First-principles data

CdGa$_{2}$Se$_{2}$S$_{2}$ (100) (P2$_{1}$) by r2SCAN+rVV10 → ionization energy (IE) calculated with a semilocal XC functional 7.00 eV, E$_{vac}$ − E$_{CBM}$ (semilocal DFT) 4.65 eV
LuCr$_{2}$Si$_{2}$ (I4/mmm) by r²SCAN → atomic volume 16.2 A^3/atom
calcium tetrafluoroberyllate (I4$_{1}$/a) by r2SCAN, with faces that a learned potential relaxed and DFT didn't → energy of formation of a 5 nm nanocrystal based on surface slabs optimised with an ML potential instead of DFT -3.830 eV/atom
BaLaNi$_{2}$N$_{2}$ (Pmn2$_{1}$) by r²SCAN → crystallographic density D$_{x}$ 6.42 g/cm³, energy above the convex hull of competing phases 33 meV/atom, atomization energy per atom 4.90 eV/atom, D(E$_{F}$) 0.35 per eV per atom
ZrSnSe$_{4}$ (P2/m) by optB86b-vdW → crystallographic density D$_{x}$ 5.62 g/cm³, energy above the convex hull of competing phases 88 meV/atom, D(E$_{F}$) 0.28 per eV per atom
Cs$_{3}$Mg(PH$_{2}$)$_{2}$(PO$_{4}$) (P$\bar{1}$) by r²SCAN → crystallographic density D$_{x}$ 2.87 g/cm³, energy above the convex hull of competing phases 12 meV/atom, atomization energy per atom 3.77 eV/atom
Nb$_{3}$NiSi$_{3}$ (C2/m) by r²SCAN → atomic volume 14.5 A^3/atom
Ca$_{2}$BiI (P6$_{3}$/mmc) by r2SCAN+rVV10 → atomic volume 35.2 A^3/atom